Calculations on C7H4CuNS2 in I-4 with r2SCAN + SOC yield an Eg (r2SCAN+SOC) of 2.24 eV.
Calculations on monoclinic PaLaSr2As4 in P2/m with r2SCAN + SOC yield an Eg (r2SCAN+SOC) of 0.55 eV.